Computed values

At the MS1 level, intermetallic Co₂NiIn₃ (No. 139) (I4/mmm order with 56% unlike pairs) shows a density of states within about 0.4 eV of the Fermi energy of 0.390 states/eV per atom, a spin polarisation of the electronic states near the Fermi level of -21.17 % and a largest on-site spin moment of 1.365 μB. According to PBEsol, ZrNbC (zirconium niobium carbide) (No. 164) has a density of states within about 0.4 eV of the Fermi energy of 0.737 states/eV per atom.